Calculated properties

With rev-vdW-DF2, we obtain for CH₃CH₂O on Rh(111) with 2.5 Me-amd nm⁻² preadsorbed (1.57 nm² cell, Me-amd: N,N'-dimethylacetamidinate) a q_ads (Bader) of -0.46 e, a change in surface work function after adsorption of -0.07 eV and a highest-frequency harmonic mode of the adsorbate of 3003 cm⁻¹.

With rev-vdW-DF2, we obtain for SiHI2 adsorbed on Ni/Si-terminated NiSi(111) precovered with 1.7 CH2CHCH2 per nm² (1.16 nm² cell) (remark: an adsorbed state may be short-lived) a q_ads (Bader) of -0.14 e, a change in surface work function after adsorption of 0.42 eV and a highest-frequency harmonic mode of the adsorbate of 2073 cm⁻¹.

With rev-vdW-DF2, we obtain for Ir(CH₂CHCH₂)(CO)₃ adsorbed on Ir(111) already carrying 5.6 NH adsorbates per square nanometre (1.61 nm² cell) (remark: a bond is so stretched that an adsorbate may be little more than its pieces; a ligand is bound by another atom than usual; the layer rearranges into a higher form than its reference, and a lower one may exist; an adsorbed state may be short-lived; the layer has a lower arrangement that the search missed; the search may have missed a lower arrangement of the layer) a q_ads (Bader) of -0.69 e, a change in surface work function after adsorption of 0.26 eV and a highest-frequency harmonic mode of the adsorbate of 3138 cm⁻¹.

Calculations on SiHI2 adsorbed on Co/Si-terminated CoSi(100) precovered with 2.6 acac per nm² (1.56 nm² cell, acac: acetylacetonate) with rev-vdW-DF2 yield a q_ads (Bader) of -0.17 e, a change in surface work function after adsorption of 0.45 eV and a highest-frequency harmonic mode of the adsorbate of 2133 cm⁻¹.

With rev-vdW-DF2, we obtain for NH₂NH* on Cl-precovered Mo(321), 7.2 Cl nm⁻² (1.11 nm² cell) a q_ads (Bader) of -0.40 e, a change in surface work function after adsorption of -0.50 eV and a highest-frequency harmonic mode of the adsorbate of 3326 cm⁻¹.

With rev-vdW-DF2, we obtain for WOF₄ adsorbed on the Cl-precovered (6.4 nm⁻²), Si-terminated (112) surface of tetragonal WSi₂ (1.24 nm² cell) (remark: the surface itself rearranges; the layer has a lower arrangement that the search missed; may include a further rebuilding of the surface) a q_ads (Bader) of -0.09 e, a change in surface work function after adsorption of 0.26 eV and a highest-frequency harmonic mode of the adsorbate of 1029 cm⁻¹.

With rev-vdW-DF2, we obtain for cyclo[C(CHCH2)CHCHCHCH] adsorbed on Ni-terminated δ-Ni2Si(100) (axes b < a < c) precovered with 15.3 Si per nm² (1.05 nm² cell) a q_ads (Bader) of -1.69 e, a change in surface work function after adsorption of -0.30 eV and a highest-frequency harmonic mode of the adsorbate of 3130 cm⁻¹.

With rev-vdW-DF2, we obtain for MoH2(cyclo[CCHCHCHCH])Cp adsorbed on Mo/Si-terminated tetragonal MoSi2(110) (remark: an adsorbate's ring lies on the surface, and has nearly left its metal) a q_ads (Bader) of -0.80 e, an adsorbate-induced work function change, one adsorbate per 1.61 nm² of -0.59 eV and a highest-frequency harmonic mode of the adsorbate of 3157 cm⁻¹.

With rev-vdW-DF2, we obtain for SiCl₃ adsorbed on O-precovered (7.8 nm⁻²) Si-terminated NiSi₂(111) (1.15 nm² cell) (remark: the surface itself rearranges; the layer rearranges into a lower form than its reference; the layer has a lower arrangement that the search missed; the search may have missed a lower arrangement of the layer; may include a further rebuilding of the surface) a q_ads (Bader) of -0.05 e, a change in surface work function after adsorption of 0.15 eV and a highest-frequency harmonic mode of the adsorbate of 509 cm⁻¹.

With rev-vdW-DF2, we obtain for SiH₂I adsorbed on Si-terminated CoSi₂(111) precovered with 0.7 iPr-dad per nm² (1.49 nm² cell, iPr-dad: 1,4-diisopropyl-1,4-diazabutadiene) a q_ads (Bader) of -0.12 e, a change in surface work function after adsorption of 0.35 eV and a highest-frequency harmonic mode of the adsorbate of 2077 cm⁻¹.

Calculations on ZrF₂ adsorbed on Si-terminated ZrSi₂(021) (axes c < a < b) with rev-vdW-DF2 yield a q_ads (Bader) of 0.45 e, an adsorbate-induced work function change, one adsorbate per 0.92 nm² of 0.16 eV and a highest-frequency harmonic mode of the adsorbate of 625 cm⁻¹.

Calculations on trimethylgallium (TMG) on pristine NiO(100) (coverage 0.73 per nm², intact) with r2SCAN+rVV10 (remark: no Hubbard U) yield an adsorbate net charge from Bader analysis of 0.02 e, an adsorption-induced change in vacuum level, ΔE_vac of 0.02 eV and a size of the Hirshfeld-partitioned spin moment on the adsorbed species of 0.06 μB.

With rev-vdW-DF2, we obtain for SiH₃N(CH₃)₂ adsorbed on Br-precovered (6.5 nm⁻²) Si-terminated NbSi₂(101̄2) (1.53 nm² cell) (remark: the surface itself rearranges) a q_ads (Bader) of 0.03 e, a change in surface work function after adsorption of -0.13 eV and a highest-frequency harmonic mode of the adsorbate of 2998 cm⁻¹.

Calculations on NiCl on the Al/Ni-terminated (110) surface of NiAl at an initial CH₃ coverage of 7.5 nm⁻² (0.94 nm² cell) with rev-vdW-DF2 (remark: the layer rearranges into a lower form than its reference; an adsorbed state may be short-lived) yield a q_ads (Bader) of -0.74 e, a change in surface work function after adsorption of -0.02 eV and a highest-frequency harmonic mode of the adsorbate of 348 cm⁻¹.

With r2SCAN+rVV10, we obtain for B₂H₆ on a suspended single layer of WS₂ (coverage 0.72 per nm², intact) an adsorbate net charge from Bader analysis of -0.01 e and an adsorption-induced change in vacuum level, ΔE_vac of -0.01 eV.

With r2SCAN+rVV10, we obtain for aniline adsorbed on AlN(10-10), with one OH on each top Al and one H on each top N (coverage 1.08 per nm², intact) (remark: the surface is metastable, as it has a lower form) an adsorbate net charge from Bader analysis of 0.04 e and an adsorption-induced change in vacuum level, ΔE_vac of -0.29 eV.

With r2SCAN+rVV10, we obtain for trisilylamine adsorbed on Si(111), with one Cl on each top Si atom (coverage 0.87 per nm², intact) an adsorbate net charge from Bader analysis of 0.02 e and an adsorption-induced change in vacuum level, ΔE_vac of 0.04 eV.

Calculations on adsorbed Ir atom on the Si-terminated (011) surface of IrSi (cell axes b < a < c) carrying 5.1 preadsorbed F per nm² (1.57 nm² cell) with rev-vdW-DF2 (remark: the surface itself rearranges) yield a q_ads (Bader) of -0.86 e, a change in surface work function after adsorption of -0.14 eV and a highest-frequency harmonic mode of the adsorbate of 153 cm⁻¹.

With rev-vdW-DF2, we obtain for CH₂OH on Ru(101̄5) with 2.4 Me-amd nm⁻² preadsorbed (1.69 nm² cell, Me-amd: N,N'-dimethylacetamidinate) a q_ads (Bader) of -0.30 e, a change in surface work function after adsorption of 0.02 eV and a highest-frequency harmonic mode of the adsorbate of 3309 cm⁻¹.

Calculations on atomic N adsorbed on hydroxylated MgO(111), with 13.1 bridging OH per nm² (coverage 1.09 per nm²) with r2SCAN+rVV10 (remark: at best metastable, as a reacted form is lower in r2SCAN+rVV10) yield an adsorbate net charge from Bader analysis of -0.04 e, an adsorption-induced change in vacuum level, ΔE_vac of 0.14 eV and a size of the Hirshfeld-partitioned spin moment on the adsorbed species of 2.85 μB.

Calculations on CHF₃ adsorbed on hydroxylated wurtzite ZnO(0001) with 5.6 bridging OH per nm² (coverage 0.92 per nm², intact) with r2SCAN+rVV10 (remark: the slab has an unscreened polarization field; a bond of the surface opens) yield an adsorbate net charge from Bader analysis of -0.06 e and an adsorption-induced change in vacuum level, ΔE_vac of 0.53 eV.

Calculations on Ru(C6H6)(chd) adsorbed on Al-terminated RuAl(100) precovered with 16.1 H per nm² (1.61 nm² cell, chd: 1,3-cyclohexadiene) with rev-vdW-DF2 yield a q_ads (Bader) of -1.34 e, a change in surface work function after adsorption of -1.16 eV and a highest-frequency harmonic mode of the adsorbate of 3075 cm⁻¹.

Calculations on AlI adsorbed on the mixed aluminum/rhodium-terminated (110) face of RhAl already covered with 7.9 phosphorus atoms per square nanometer (1.01 nm² cell) with rev-vdW-DF2 (remark: the surface itself rearranges; the layer rearranges into a lower form than its reference; the search may have missed a lower arrangement of the layer) yield a q_ads (Bader) of 1.27 e, a change in surface work function after adsorption of 0.24 eV and a highest-frequency harmonic mode of the adsorbate of 372 cm⁻¹.